Computed values

TASK run on tetragonal SrZrO3 (space group I4/mcm), at 3 GPa (remark: doubtful) finished: hole eff. mass (directional harmonic avg.) = 2.763 m0
rev-vdW-DF2 run on GeC2N2Se2 (space group P-1) (remark: doubtful) finished: hole eff. mass (directional harmonic avg.) = 0.816 m0
r²SCAN+rVV10 run on C8H18N4O6 (space group P21/c), under an applied pressure of 1 GPa finished: hole eff. mass (directional harmonic avg.) = 5.344 m0
PBEsol run on Cs2SrTe2 (space group Ibam) finished: hole eff. mass (directional harmonic avg.) = 0.944 m0
LAK run on O1-NiO2 (space group P-3m1), -3% uniaxial strain along [0001] (remark: doubtful) finished: hole eff. mass (directional harmonic avg.) = 3.691 m0
HLE16 run on Ti3Si4C7 (space group R3m), +1.6% biaxial strain in the (0001) plane finished: hole eff. mass (directional harmonic avg.) = 2.926 m0
rVV10 run on ordered ScTeCl0.5Br0.5 (space group Cm) finished: hole eff. mass (directional harmonic avg.) = 0.639 m0
r²SCAN+D3(BJ) run on C22H12S4 (space group P-1), at 2 GPa (remark: doubtful: the cell isn't fully relaxed) finished: hole eff. mass (directional harmonic avg.) = 3.560 m0